DFT results

formula; symmetry; system; theory; remark; work function Φ [eV]
cubic V-Co compound VCo3(111) slab; Pm-3m; slab thickness = 10.0 Å; PBEsol; doubtful; 5.20
Hf2RuRh; Fm-3m; (110) surface, 9.1 Å film; HSE06; -; 4.37